Computed values

gaseous W(C6H6)(CO)3 (name: (benzene)tricarbonyltungsten) was studied in ωB97X-D3(BJ), where its zero-point energy equals 3.501 eV.
Within ωB97M-V/SMD//B3LYP-D4, the aqueous Zr(OH)2F-OZr(OH)3 + HF reaction (Zr–O cleavage, ZrO2 cluster model) (3 additional explicit H₂O, etchant at 1 mol L⁻¹, path starting with binding of the new group at the metal center) (remark: this method missed its lab check; includes the metal's uptake of water; the metal may hold too few waters; forms with a further bridge, which can be much lower, were left out) is found to have a ΔG(separated reactants → reactant complex) at 25 °C of -73.8 kJ mol⁻¹, a ΔG‡(TS1) vs. separated reactants (Zr–F formation + H transfer, 25 °C) of -38.1 kJ mol⁻¹, an intermediate free energy referenced to the free reactants (bond not yet broken, entering group other than water bonded to the metal, 25 °C) of -94.1 kJ mol⁻¹, a ΔG of TS2 vs. separated reactants (Zr–O cleavage, 25 °C) of -83.9 kJ mol⁻¹ and a G(product complex) − G(separated reactants) at 25 °C of -98.3 kJ mol⁻¹.
Within DLPNO-CCSD(T)/CBS//B3LYP-D4 plus ωB97M-V/SMD solvation with no outer waters and a literature proton hydration energy, aqueous-phase dissociation according to [Cu(H2O)4]⁺ ⇄ H⁺ + [Cu(OH)(H2O)] + 2 H2O (remark: the same calculation in ωB97M-V/SMD missed its lab check; the method's mean absolute error on like measurements is 4.4 log units) is found to have a pK_a at 25 °C of 2.7.
The reaction Si(nPr)(OMe)3 → Si(nPr)(OMe)2* + OMe* (Si(nPr)(OMe)3 = trimethoxy(propyl)silane) on amorphous TiO2 with 4.1 OH/nm² (1.46 nm² supercell, gas pressure 10 Pa) was studied in transition-state theory on rev-vdW-DF2//r2SCAN+rVV10 (remark: this method missed its lab check on sticking probabilities; one patch of a glass that a learned potential made; the product can fall back, so it assumes a further step that takes 1 s), where its log10 of the net rate per site in s⁻¹ at 150 °C, ignoring competing reactions equals -2.6, its log10 of the net rate per site in s⁻¹ at 250 °C, ignoring competing reactions equals -5.3, its log10 of the net rate per site in s⁻¹ at 350 °C, ignoring competing reactions equals -7.2 and its log10 of the net rate per site in s⁻¹ at 450 °C, ignoring competing reactions equals -8.5.
Within LAK on r2SCAN geometries, an In atom (neighbours O at 2.05, 2.11, 2.13, 2.13, 2.16 and 2.39 Å; nearest metal Ga at 3.10 Å; 4.7 Å from the defect) at an O vacancy holding one H (charge 0; as H on metal; the missing O was bonded to 2 In and 1 Ga; nearest metals Ga at 1.8 Å, In at 2.2 Å, In at 2.3 Å, Ga at 3.0 Å and Ga at 3.4 Å) in amorphous oxide of In and Ga in the atomic ratio 1:2 (remark: a learned potential made the glass; this form is never the stable one in HSE06) is found to have a s-projected atomic spin population (PAW sphere) of 0.002 electrons, a np↑ − np↓ within the atomic PAW sphere of 0.001 electrons and a d-projected spin population within the atomic PAW sphere of 0.001 electrons.
the gas-phase ion-pair formation e⁻ + FeCpCl(CO)2 → FeCp(CO)2⁺ + Cl⁻ + e⁻ was studied in ωB97M-V//ωB97X-D3(BJ) (remark: not checked against measurements), where its thermochemical onset at 0 K equals 6.31 eV.
Within r2SCAN+rVV10, an S atom (bonded to H and C, and to Ni of the surface) of intact adsorbed EtSH on bare NiSi(010), in the setting Pnma, whose b is the shortest axis (coverage 0.89 per nm²) (remark: the thin slab distorts; the surface is metastable, as it has a lower form; at best metastable, as a reacted form is lower) is found to have a d(S–H) of 1.35 Å, a d(S–C) of 1.83 Å, a length of the S-Ni bond to the substrate of 2.25 Å and a height h above the top non-H atom of the adsorbate-free slab of 2.3 Å.
Within ωB97M-V//PBE0-D3(BJ), gaseous CoCl2(CO) (remark: a ground state's spin is unsure) is found to have a multiplicity (2S + 1) of the ground state of 4.
Within rev-vdW-DF2, Zn(C2H5)(ads) on Ru(0001) is found to have a d(Zn_ads–Ru_surf), shortest of 2.67 Å, a zinc–carbon bond length in the adsorbate of 1.98 Å, a carbon–hydrogen bond length in the adsorbate of 1.10 Å and a length of the C–C bond in the adsorbed state of 1.53 Å.
Within HSE06 on r2SCAN geometries, an H atom (neighbours In at 1.75 Å (which has 4 O), In at 2.45 Å (4 O); nearest O at 2.81 and 2.93 Å) at an O vacancy holding two H (charge 0; as two H on metals; the missing O was bonded to 2 In and 1 Zn; nearest metals In at 2.0 Å, In at 2.4 Å, Zn at 3.2 Å, Ga at 3.3 Å and Ga at 3.6 Å) in amorphous InGaZnO4 (remark: such values missed their lab check, which had only other elements; a learned potential made the glass) is found to have a C_Q (e²qQ/h) of ²H of 0.055 MHz and a η (EFG) of 0.22.
L12 Al3Zr (Pm-3m) (r2SCAN structure) was studied in HSE06 + Boltzmann transport with a constant relaxation time (remark: the same calculation in r2SCAN missed its lab check on Hall coefficients for a constant mean free path), where its low-field ordinary Hall constant at 295 K (positive if hole-like) equals -2.12 ×10⁻¹⁰ m³/C.
a Si dangling bond (backed by one Ge, one O and one Si) with P in place of the Si near the interface of HfO2/SiO2 on Si0.75Ge0.25(001) strained to Si (0.6 Å into Si0.75Ge0.25 from interface 1 (top (001) face of Si0.75Ge0.25, in contact with SiO2)) was studied in HSE06 (remark: one site in one model; not checked against measurements), where its passivation reaction energy (negative if exothermic) exchanging atoms with black P and Si (Fermi level at mid-gap of Si0.75Ge0.25) equals -0.30 eV.